DFT results

r2SCAN+rVV10 gives a neutral Si atom on Ga's site in GaN(0001)-(2×2):H with N adatoms (A = 1.05 nm² per surface cell) (remark: this method missed its lab check; the polar slab has an unscreened field) a segregation energy from the fifth atomic layer to the top atomic layer (a covered site) (negative if favourable) of -0.36 eV, a segregation energy from the fifth atomic layer to the top atomic layer (a site that bears an adatom) (negative if favourable) of 0.37 eV and a segregation energy, E(atomic layer 3) − E(atomic layer 5) of -0.34 eV.

r2SCAN+rVV10 predicts that a neutral Al atom on Ga's site in GaN (0001) face covered with adsorbed hydrogen (three out of four top-layer atoms carry H, 1.05 nm² simulation cell) (remark: this method missed its lab check) has a segregation energy from the fifth atomic layer to the top atomic layer (a covered site) (negative if favourable) of 0.59 eV, a segregation energy from the fifth atomic layer to the top atomic layer (a threefold site) (negative if favourable) of 0.33 eV and a segregation energy, E(atomic layer 3) − E(atomic layer 5) of 0.01 eV.

RPBE//r2SCAN+rVV10 predicts that a neutral O atom on N's site in GaN (0001̄) face covered with adsorbed hydrogen (three out of four top-layer atoms carry H, 1.05 nm² simulation cell) (remark: r2SCAN+rVV10 missed its lab check; the polar slab has an unscreened field) has a segregation energy from the fifth atomic layer to the top atomic layer (a covered site) (negative if favourable) of 0.89 eV and a segregation energy, E(atomic layer 3) − E(atomic layer 5) of -0.03 eV.

rev-vdW-DF2//r2SCAN+rVV10 gives a neutral Ge atom on Ga's site in H-covered GaN(0001) (H on three top atoms in four, 1.05 nm² cell) (remark: r2SCAN+rVV10 missed its lab check; the polar slab has an unscreened field; the reference has a trapped carrier, so it depends on that one's depth) a segregation energy from the fifth atomic layer to the top atomic layer (a covered site) (negative if favourable) of -0.79 eV, a segregation energy from the fifth atomic layer to the top atomic layer (a threefold site) (negative if favourable) of -0.92 eV and a segregation energy, E(atomic layer 3) − E(atomic layer 5) of -0.38 eV.

HSE06-D3(BJ)//r2SCAN+rVV10 gives a neutral Be atom on Ga's site in GaN(0001)-(2×2):H with N adatoms (A = 1.05 nm² per surface cell) (remark: r2SCAN+rVV10 missed its lab check; may include the trapping of the dopant's carrier; the polar slab has an unscreened field) a segregation energy from the fifth atomic layer to the top atomic layer (a covered site) (negative if favourable) of -0.62 eV.

rev-vdW-DF2//r2SCAN+rVV10 gives a neutral C atom on N's site in GaN (0001̄) face covered with adsorbed hydrogen (three out of four top-layer atoms carry H, 1.05 nm² simulation cell) (remark: r2SCAN+rVV10 missed its lab check; the polar slab has an unscreened field) a segregation energy from the fifth atomic layer to the top atomic layer (a covered site) (negative if favourable) of -0.35 eV, a segregation energy from the fifth atomic layer to the top atomic layer (a threefold site) (negative if favourable) of -0.48 eV and a segregation energy, E(atomic layer 3) − E(atomic layer 5) of -0.18 eV.

r2SCAN+rVV10 gives a neutral Zn atom on Ga's site in GaN(0001)-(2×2):H with N adatoms (A = 1.05 nm² per surface cell) (remark: this method missed its lab check; the polar slab has an unscreened field) a segregation energy from the fifth atomic layer to the top atomic layer (a covered site) (negative if favourable) of 0.18 eV and a segregation energy, E(atomic layer 3) − E(atomic layer 5) of -0.41 eV.

rev-vdW-DF2//r2SCAN+rVV10 predicts that a neutral Sc atom on Ga's site in H-covered GaN(0001) (H on three top atoms in four, 1.05 nm² cell) (remark: r2SCAN+rVV10 missed its lab check) has a segregation energy from the fifth atomic layer to the top atomic layer (a covered site) (negative if favourable) of 0.82 eV, a segregation energy from the fifth atomic layer to the top atomic layer (a threefold site) (negative if favourable) of -0.30 eV and a segregation energy, E(atomic layer 3) − E(atomic layer 5) of 0.02 eV.

HSE06-D3(BJ)//r2SCAN+rVV10 predicts that a neutral Ca atom on Ga's site in GaN(0001)-(2×2):H with N adatoms (A = 1.05 nm² per surface cell) (remark: r2SCAN+rVV10 missed its lab check; includes a rearrangement of the surface; its electronic state is in doubt; other bonds change too; the polar slab has an unscreened field) has a segregation energy from the fifth atomic layer to the top atomic layer (a covered site) (negative if favourable) of -1.83 eV.